First-principles data

DFT-r2SCAN predicts that hexagonal Hf3GeC2 [#194] has a ΔEf of -1.00 eV per atom. r²SCAN+rVV10 gives monoclinic Sr3Si2As4 [#15] a ΔEf of -1.01 eV per atom.